Simulation summary

In3Al3Sb5P (space group Cm)
functional: LDA
excess enthalpy over a mechanical mixture of R3m InAlSb2 and R3m InAlP2: 11.77 meV atom⁻¹